DFT results

## trigonal Au3CsS2 (P-3m1), temperature: 900, bands: hse06, carriers: holes, doping: 19
derived from AMSET without the carriers' screening of phonons (r²SCAN's bands fitted to HSE06's, with spin-orbit coupling), and from the phonons' Boltzmann equation (r²SCAN) results
p-type zT_max at 900 K with κ_lat extrapolated from 300 K: 1.38

## cubic PbCoPa (F-43m), temperature: 900, bands: hse06, carriers: holes, doping: 19
derived from AMSET without the carriers' screening of phonons (r²SCAN's bands fitted to HSE06's, with spin-orbit coupling), and from the phonons' Boltzmann equation (r²SCAN) results
p-type zT_max at 900 K with κ_lat extrapolated from 300 K: 0.97